Calculated properties

Within DFT-HSE06, gallium substituting for zinc (Ga_{Zn}) (site 1 of 5) in zeta-FeZn13 (with 7.69% gallium) is found to have a mean density of states in a window of roughly ±0.4 eV centred on EF of 0.186 states/eV per atom.
A neutral vacancy on the phosphorus sublattice (V_{P}) in BPTa2 (P63/mmc) (32 atoms per supercell) was studied in DFT-PBEsol, where its mean density of states in a window of roughly ±0.4 eV centred on EF equals 0.280 states/eV per atom.
A neutral N interstitial in Pd5CdP (P4/mmm) (28-atom cell) was studied in DFT-PBEsol, where its mean density of states in a window of roughly ±0.4 eV centred on EF equals 0.331 states/eV per atom.
A neutral Ir vacancy in Hf2IrAl3 (R-3m) (24-atom cell) was studied in DFT-r2SCAN, where its mean density of states in a window of roughly ±0.4 eV centred on EF equals 0.639 states/eV per atom.
Si2C (disilicon carbide) (I-4m2) was studied in TM, where its mean density of states in a window of roughly ±0.4 eV centred on EF equals 0.147 states/eV per atom.
Within DFT (LDA), platinum substituting for copper (Pt_{Cu}) in CuGeZr (P4/nmm) (1 of 8 replaced) is found to have a mean density of states in a window of roughly ±0.4 eV centred on EF of 0.408 states/eV per atom.
Within DFT-HSE06, BiSc4Se2 (P21/m) is found to have a mean density of states in a window of roughly ±0.4 eV centred on EF of 0.460 states/eV per atom.
InN2SbTi4 (P-6m2) was studied in DFT-r2SCAN, where its mean density of states in a window of roughly ±0.4 eV centred on EF equals 0.576 states/eV per atom.